DFT results

Crystal & Space group & System & Method & Result \\
\hline
AgTi$_2$ & I4/mmm, #139 & Ru$_\text{Ag}$, on 1 of 9 sublattice sites & r2SCAN+SOC & mean density of states in a window of roughly ±0.4 eV centred on E$_F$ 0.611 states/eV per atom \\
Heusler Fe$_2$MnSi & - & - & hybrid DFT (HSE06) & mean density of states in a window of roughly ±0.4 eV centred on E$_F$ 0.703 states/eV per atom; spin polarization near E$_F$ -62.70 %; maximum spin magnetic moment on a single atom 3.410 μB \\